Simulation summary

[r2SCAN] SrRuSbO6 [P312, trigonal]: rigidity modulus = 47.0 GPa, Young's modulus = 122 GPa, transverse contraction ratio = 0.30, volumetric mass density = 5.27 g cm⁻³, bulk modulus (K) = 92.9 GPa, Ranganathan–Ostoja-Starzewski anisotropy index = 0.99
[r²SCAN with spin–orbit coupling] andalusite-type Al2GeO5: spin splitting of the valence band = 0.00 meV, linear-in-k valence-band spin-splitting parameter = 0.00 eV Å, conduction-band spin splitting = 0.00 meV, linear spin-splitting coefficient of the conduction band = 0.00 eV Å
[r2SCAN] HfCuZn intermetallic [Immm, orthorhombic]: average QTAIM charge of Hf = 1.37 e, average QTAIM charge of Cu = -0.79 e, average QTAIM charge of Zn = -0.58 e
[r2SCAN] strontium scandium tantalum oxide Sr2ScTaO6 [Fm-3m, cubic]: average Bader volume per Sr atom = 16.7 Å^3, average Bader volume per Sc atom = 7.9 Å^3, average Bader volume per Ta atom = 8.7 Å^3, average Bader volume per O atom = 13.8 Å^3